1. trigonal La3Bi2Te [P-3m1, No. 164], (11-20) face, 4.6-Å-thick slab: PBEsol electronic density of states near the Fermi level (within about 0.2 eV) 0.545 states/eV per atom
2. YPd2Sb, (11-20)-cut slab, slab thickness of about 11 Å, surface indexed in the ordered cell: r2SCAN electronic density of states near the Fermi level (within about 0.2 eV) 0.551 states/eV per atom